First-principles data

## free-standing 2H-MoS2 monolayer containing Zr_Mo beside V_S
HSE06 results
remark: not checked against measurements
pairing energy (neutral defects, energy released on pairing): 0.45 eV

## free-standing 2H-WS2 monolayer containing Zr_W beside V_S
HSE06 results
remark: not checked against measurements
pairing energy (neutral defects, energy released on pairing): 0.27 eV

## N on Se's site beside N on Se's site in the same plane in free-standing monolayer 2H-WSe2
HSE06 results
remark: not checked against measurements
pairing energy (neutral defects, energy released on pairing): 0.24 eV